DFT results

1. Ta-W compound Ta₇W (space group Cmmm), +2% [100] uniaxial strain: r2SCAN meta-GGA longest distance from W to its first shell of neighbours 2.806 Å, mean transverse strain -0.754 %